Computed values

We ran PBEsol on a neutral Pt-on-Se antisite (site 1 of 2) in a sheet of Pt2SSe3 (24-atom cell) and found that its IP is 5.78 eV.